surface-fluorinated monoclinic HfO2(001) bearing 7.6 bridging fluorine atoms per square nanometer, O atom (bonded to Ru, and to Hf of the surface) of intact adsorbed RuO4, surface coverage 0.95 nm⁻²; r²SCAN on r²SCAN+rVV10 geometries (remark: one of several forms of this termination; the surface is metastable, as it has a lower form); Bader charge of O (ground state) -0.72 e